DFT results

| formula | case | theory | result |
|---|---|---|---|
| reactant complex of the gas-phase protolysis MoH2(EtCp)2 + HCl → MoH2(EtCp)Cl + EtCpH | singlet; EtCpH: 1-ethylcyclopentadiene | ωB97X-D3(BJ) | relative entropy at 298 K and 1 bar (vs. separated reactants) -137.0 J/(mol K); net charge of the first reactant fragment from Hirshfeld population analysis 0.09 e |
| post-reactive complex for InF3 + TiCl4 → InClF2 + TiCl3F (ligand exchange, gas phase) | 2S+1 = 1 | ωB97X-D3(BJ) | relative entropy at 298 K and 1 bar (vs. separated reactants) -143.2 J/(mol K); r_In–Cl (extra reactant–reactant bond) 2.37 angstrom; In-Cl MBO (additional reactant–reactant bond) 0.68; r_F–Ti (extra reactant–reactant bond) 1.88 angstrom; F-Ti MBO (additional reactant–reactant bond) 0.57; net charge of the first reactant fragment from Hirshfeld population analysis -0.01 e |
| the product complex of the gas-phase silylation Al(CH3)2Cl + Si2Cl6 → Al(SiCl3)(CH3)Cl + SiCl3CH3 | singlet | ωB97X-D3(BJ) | relative entropy at 298 K and 1 bar (vs. separated reactants) -172.7 J/(mol K); r_Al–Cl (extra reactant–reactant bond) 2.50 angstrom; Al-Cl MBO (additional reactant–reactant bond) 0.38; net charge of the first reactant fragment from Hirshfeld population analysis -0.06 e |
| post-reactive complex for WH(CH3)5 + BH3 → WH2(CH3)4 + BH2CH3 (ligand exchange, gas phase) | 2S+1 = 1 | ωB97X-D3(BJ) | relative entropy at 298 K and 1 bar (vs. separated reactants) -156.7 J/(mol K); r_W–B (extra reactant–reactant bond) 2.20 angstrom; W-B MBO (additional reactant–reactant bond) 0.67; r(W-H) for the shorter additional inter-reactant bond 2.00 angstrom; MBO(W–H) for the shorter additional inter-reactant bond 0.29; W–H bond length for the longer additional bond between the two reactants 2.04 angstrom |
| reactant complex of the gas-phase protolysis Co(Me-amd)2 + HCOOH → Co(Me-amd)(HCOO) + HMe-amd | quartet; HMe-amd: N,N'-dimethylacetamidine, Me-amd: N,N'-dimethylacetamidinate | ωB97X-D3(BJ) | relative entropy at 298 K and 1 bar (vs. separated reactants) -152.6 J/(mol K); net charge of the first reactant fragment from Hirshfeld population analysis 0.10 e; spin density summed over the first reactant's atoms 3.00 |
| the product complex of the gas-phase silylation Ta((CH3)3CN)(N(CH3)2)3 + SiH2Cl2 → Ta((CH3)3CN)(N(CH3)2)2(SiHCl2) + HN(CH3)2 | singlet | ωB97X-D3(BJ) | relative entropy at 298 K and 1 bar (vs. separated reactants) -177.9 J/(mol K); net charge of the first reactant fragment from Hirshfeld population analysis 0.16 e |
| intermediate in the gas-phase oxidative addition of GeH4 to Mo(CO)5 to give MoH(GeH3)(CO)5 | in the singlet state, with the new bonds and those yet to be cleaved | ωB97X-D3(BJ) | relative entropy at 298 K and 1 bar (vs. separated reactants) -133.4 J/(mol K); net charge of the first reactant fragment from Hirshfeld population analysis -0.04 e |
| product complex of the gas-phase protolysis Ru(EtCp)(dmpd) + HI → Ru(dmpd)I + EtCpH | singlet; EtCpH: 1-ethylcyclopentadiene, dmpd: 2,4-dimethylpentadienyl | ωB97X-D3(BJ) | relative entropy at 298 K and 1 bar (vs. separated reactants) -158.4 J/(mol K); net charge of the first reactant fragment from Hirshfeld population analysis 0.25 e |